Simulation summary

Q: What does PBE+D3(BJ) give for ordered In₀.₇₅Ga₀.₂₅N (P-43m) (remark: doubtful: it includes the strain energy of another functional's geometry)?
A: The mixing energy relative to GaN and InN in the F-43m structure is 28.69 meV per atom.